According to r²SCAN+D4, the In3GaPAs3(11-20) surface (space group P3m1) (8.4 Å thick film) has a conduction band minimum below the vacuum level of 3.79 eV.